ordered Si$_{0.5}$Ge$_{0.5}$ [R$\bar{3}$m, No. 166], neutral Si self-interstitial, 64-atom supercell, Ge-rich conditions / LDA (remark: doubtful: it includes the strain energy of another functional's geometry) / defect formation energy: 3.22 eV
ZrCuSi2 [P4/nmm] / CHGNet 0.3.0 (machine-learned potential) / volume: 15.5 Å³ per atom
Hf$_2$TiN$_3$(001) surface [Immm, No. 71], 14.0 Å thick film / MACE-MPA-0 (machine-learned potential) / surface energy: 2.46 J/m²
ordered Sn$_{0.5}$Ge$_{0.5}$ [P3m1, No. 156], Bi incorporated on the Sn sublattice (site 3 of 4), 25% Bi-doped / revPBE+D3(BJ) / density of states within about 0.4 eV of the Fermi level: 0.317 states/eV per atom
Ag5CuSn2 [Pm], Sb substituting for Sn (site 2 of 2), 1 in 8 / r²SCAN / density of states within about 0.4 eV of the Fermi level: 0.257 states/eV per atom
Al3PAs2 [I-4m2] / GGA-PBEsol / elastic constant C13: 58.30 GPa / elastic constant C33: 113.7 GPa / elastic constant C44: 53.35 GPa / Poisson's ratio (Hill average): 0.273 / Vickers hardness (empirical estimate): 6.228 GPa / longitudinal speed of sound in a polycrystal: 6.348 km/s
Li$_4$CaMgSi$_2$ [R3m, No. 160], neutral Ca on the Li site (next to 3 Li and 3 Si), 32-atom simulation cell, with respect to the elemental phases / GGA-PBE (remark: doubtful: it includes the strain energy of another functional's geometry) / defect formation energy: 0.39 eV
CaCdF$_4$ [Pmmn, No. 59] / GGA-PBE / shear modulus (Hill average): 32.52 GPa / Young's modulus (Hill average): 86.66 GPa / Poisson's ratio (Hill average): 0.333 / longitudinal speed of sound in a polycrystal: 5.338 km/s / transverse speed of sound in a polycrystal: 2.674 km/s
Ta$_2$CrSi$_6$(001) surface [C222, No. 21], 19.4 Å thick film / GGA-PBE (remark: doubtful) / density of states within about 0.2 eV of the Fermi level: 0.509 states/eV per atom
rutile HfO$_2$(001) surface [P4$_2$/mnm, No. 136], 8.0 Å thick film / HSE06 / computed smallest direct gap: 4.629 eV [experiment: bulk HfO2 (phase not stated): smallest direct gap 5.9 eV]
InGaAl2O6 [R3] / r²SCAN / computed widest gap near the Fermi level: 3.830 eV / computed gap between filled and empty levels: 3.830 eV
Ag$_2$Cr$_3$S$_6$Te [P$\bar{6}$2m, No. 189] / HSE06 / net moment: 0.33 μB per atom
Zn$_4$Se$_2$TeS [I$\bar{4}$2m, No. 121] / LDA / volume: 22.0 Å³ per atom
Bi$_4$Te$_2$Se(11$\bar{2}$0) surface [R$\bar{3}$m, No. 166], 11.0 Å thick film / GGA-PBEsol / mean distance to the nearest neighbour: 2.954 Å / distance between the film's outermost nuclei: 8.682 Å / shortest distance between two atoms: 2.841 Å
ordered Mg$_{0.8}$Zn$_{0.2}$O(110) surface [I4/mmm, No. 139], 4.2 Å thick film / revPBE+D3(BJ) (remark: doubtful: it includes the strain energy of another functional's geometry) / surface energy: 1.60 J/m²
Bi$_2$Sb$_2$SeTe$_5$ [C2/m, No. 12] / r²SCAN+D3(BJ) / hole mass (harmonic mean over directions): 0.139 m_e
PtCuAl$_3$(11$\bar{2}$0) surface [P3m1, No. 156], 8.5 Å thick film / GGA-PBE / mean distance to the nearest neighbour: 2.499 Å / distance between the film's outermost nuclei: 6.540 Å / shortest distance between two atoms: 2.458 Å
InSbTe$_3$ [R3m, No. 160], two-dimensional (2D) nanosheet, 2-layer slab / PBE+D3(BJ) (remark: doubtful) / work function: 4.50 eV
ordered Sn$_{0.25}$Si$_{0.75}$O$_2$ [Immm, No. 71], neutral O vacancy defect (site 2 of 3), 36-atom simulation cell, with respect to the elemental phases / r²SCAN / defect formation energy: 4.19 eV
ordered Sn$_{0.5}$Si$_{0.5}$O$_2$ [Pmmm, No. 47] / HSE06@PBE / computed band gap: 3.66 eV
GeC$_7$ [P$\bar{4}$3m, No. 215], neutral Li interstitial, supercell size: 32 atoms / LDA / largest shift of a host atom: 0.116 Å
TaMoS$_3$Se [P3m1, No. 156], As incorporated on the S sublattice (site 2 of 3), 16.7% As-doped / r²SCAN+D3(BJ) / lattice constant a: 3.296 Å / lattice constant c: 12.40 Å / mean distance from the doped site to its 3 nearest neighbours: 2.523 Å / change in volume per atom: 0.887 %
fluorite-type NbH$_2$ [Fm$\bar{3}$m, No. 225], neutral Nb vacancy defect, supercell size: 24 atoms / GGA-PBEsol / density of states within about 0.4 eV of the Fermi level: 0.393 states/eV per atom
Ga$_3$AsSb$_2$(010) surface [Imm2, No. 44], 12.7 Å thick film / PET-MAD-S 1.6 (machine-learned potential) / surface energy: 0.55 J/m²